DFT results

Formula  Space group  System  Method  Remark  Result
cubic Al-Ag compound Al₃Ag  Pm3̄m  neutral vacancy on the silver sublattice (VAg), simulation box of 32 atoms  PBE+D3(BJ)  doubtful  DOS within ~0.4 eV of E_F 0.391 states/eV per atom
tetragonal Ba₂CuHgS₄ (barium copper mercury sulfide)  P4/mmm  bismuth-on-mercury substitution (BiHg), substituted fraction x = 1/4  PBEsol  doubtful  DOS within ~0.4 eV of E_F 0.212 states/eV per atom
trigonal Hf₃CN₂  P3̄m1  neutral carbon-on-nitrogen antisite defect (CN), +0.8% biaxial strain in the (0001) plane (cubic {111}), 24-atom supercell  PBE  -  DOS within ~0.4 eV of E_F 0.255 states/eV per atom
cubic PtPdSi (platinum palladium silicide)  F4̄3m  neutral native silicon interstitial (Siᵢ), simulation box of 24 atoms  rev-vdW-DF2  -  DOS within ~0.4 eV of E_F 0.504 states/eV per atom
cubic Hf₃ZrN₄ (hafnium zirconium nitride)  Pm3̄m  carbon-on-nitrogen substitution (CN) (next to 6 Hf), substituted fraction x = 1/16  r2SCAN  -  DOS within ~0.4 eV of E_F 0.284 states/eV per atom
RhCuAl6  P4/mmm  Fe substituting for Al (next to 9 Al and 4 Rh), 1 in 24  PBE  doubtful  DOS within ~0.4 eV of E_F 0.445 states/eV per atom
trigonal TaWS₃Te  P3m1  nitrogen-on-sulfur substitution (NS) (site 3 of 3), x_N = 16.7%  optB88-vdW  -  DOS within ~0.4 eV of E_F 0.336 states/eV per atom
trigonal LaAl₂Ge₂ (lanthanum aluminum germanide)  P3̄m1  neutral germanium-on-aluminum antisite defect (GeAl), 45-atom supercell at -1.5% (0001) epitaxial strain  PBE+D3  -  DOS within ~0.4 eV of E_F 0.344 states/eV per atom
Mo3CrN4  P-3m1  neutral Mo vacancy (site 1 of 2), 32-atom cell  PBEsol  doubtful  DOS within ~0.4 eV of E_F 0.469 states/eV per atom; spin polarisation in the vicinity of the Fermi level 3.72 %; net spin magnetisation per cell 0.317 μB; max. atomic spin moment m_s 1.485 μB
V2WMoS8  Pmm2  neutral W-on-V antisite (site 1 of 2), 24-atom cell  PBE+D3(BJ)  doubtful  DOS within ~0.4 eV of E_F 0.360 states/eV per atom
tetragonal Ti-Pt compound TiPt₈  I4/mmm  -  PBEsol  -  DOS within ~0.4 eV of E_F 0.823 states/eV per atom
Au  -  -  PBEsol  -  DOS within ~0.4 eV of E_F 0.328 states/eV per atom
CoAgCu2  Pmm2  -  PBEsol  -  DOS within ~0.4 eV of E_F 0.843 states/eV per atom; spin polarisation in the vicinity of the Fermi level -59.78 %; G_VRH 51.20 GPa; VRH Young's modulus 138.5 GPa; max. atomic spin moment m_s 1.510 μB; polycrystalline Poisson's ratio ν (Hill average) 0.353
trigonal W₃TaS₇Se  P3m1  -  r2SCAN  -  DOS within ~0.4 eV of E_F 0.173 states/eV per atom
tetragonal Pt-Ru compound Pt₂Ru₃  I4/mmm  palladium-on-platinum substitution (PdPt), 25% Pd doping, -0.8% biaxial strain in the (001) plane  PBE  -  DOS within ~0.4 eV of E_F 1.130 states/eV per atom
trigonal TaSi₃C₄  P3m1  -  GFN1-xTB (tight binding)  -  DOS within ~0.4 eV of E_F 0.350 states/eV per atom
monoclinic ZrTi₂SnTe₈ (zirconium titanium tin telluride)  P2/m  neutral titanium-on-tellurium antisite defect (TiTe) (next to 2 Ti and 1 Zr), simulation box of 24 atoms  PBE+D3(BJ)  -  DOS within ~0.4 eV of E_F 0.613 states/eV per atom
cubic Sr-Pb compound SrPb₃  Pm3̄m  -  PBE+D3(BJ)  -  DOS within ~0.4 eV of E_F 0.407 states/eV per atom
rhombohedral CoNiO₂ (cobalt nickel oxide)  R3̄m  hydrogen-on-oxygen substitution (HO), substituted fraction x = 1/14  PBE  -  DOS within ~0.4 eV of E_F 0.644 states/eV per atom; spin polarisation in the vicinity of the Fermi level -69.06 %; net spin magnetisation per cell 6.087 μB; max. atomic spin moment m_s 2.339 μB
rhombohedral Bi₂MnFeO₆ (bismuth manganese iron oxide)  R3  -  r2SCAN  doubtful  DOS within ~0.4 eV of E_F 0.382 states/eV per atom; spin polarisation in the vicinity of the Fermi level -50.70 %
tetragonal CuO (copper oxide)  P4₂/mmc  indium-on-copper substitution (InCu), substituted fraction x = 1/16  PBE  -  DOS within ~0.4 eV of E_F 0.560 states/eV per atom
HfTiGe2Si2  F222  Ta substituting for Ti, 1 in 6  LDA  -  DOS within ~0.4 eV of E_F 0.330 states/eV per atom
MoVS4  P-6m2  In substituting for V, 1 in 4  LDA  -  DOS within ~0.4 eV of E_F 0.432 states/eV per atom; net spin magnetisation per cell 0.051 μB; max. atomic spin moment m_s 0.016 μB
orthorhombic Hf₂ZrW₂N₅ (hafnium zirconium tungsten nitride)  Imm2  -  PBEsol  -  DOS within ~0.4 eV of E_F 0.322 states/eV per atom
trigonal Ga₃Al₃N₅P  P3m1  sulfur-on-nitrogen substitution (SN) (site 3 of 5), substituted fraction x = 1/15  PBEsol  -  DOS within ~0.4 eV of E_F 0.136 states/eV per atom
cubic Ti-Mo-Al compound Ti₂MoAl  Fm3̄m  -  LDA  -  DOS within ~0.4 eV of E_F 0.687 states/eV per atom
tetragonal Fe-Ni compound Fe₃Ni₂  P4/mmm  platinum-on-nickel substitution (PtNi) (site 2 of 2), x_Pt = 12.5%  PBE  -  DOS within ~0.4 eV of E_F 0.833 states/eV per atom; spin polarisation in the vicinity of the Fermi level -40.41 %; net spin magnetisation per cell 36.22 μB; max. atomic spin moment m_s 2.699 μB
PtCuTe2  P4/mmm  -  r2SCAN  -  DOS within ~0.4 eV of E_F 0.505 states/eV per atom
monoclinic MoSi₃C₄  Cm  phosphorus-on-silicon substitution (PSi) (site 5 of 6), substituted fraction x = 1/12  PBEsol  -  DOS within ~0.4 eV of E_F 0.259 states/eV per atom
orthorhombic CrW₃C₂N₂  Fmm2  neutral chromium-on-tungsten antisite defect (CrW) (next to 4 C and 2 N), (001) biaxial strain ε = -2.4% (indexed on the ordered crystal's axes), 24 atoms per cell  r2SCAN  -  DOS within ~0.4 eV of E_F 0.363 states/eV per atom
monoclinic CoZn₃O₄ (cobalt zinc oxide)  Pm  -  r2SCAN  doubtful  DOS within ~0.4 eV of E_F 0.042 states/eV per atom
tetragonal Co-Pd-Ni compound Co₂PdNi₂  I4mm  silver-on-nickel substitution (AgNi) (next to 4 Co, 4 Ni and 4 Pd), substituted fraction x = 1/10  LDA  -  DOS within ~0.4 eV of E_F 1.213 states/eV per atom; spin polarisation in the vicinity of the Fermi level -64.41 %; net spin magnetisation per cell 23.73 μB; max. atomic spin moment m_s 1.714 μB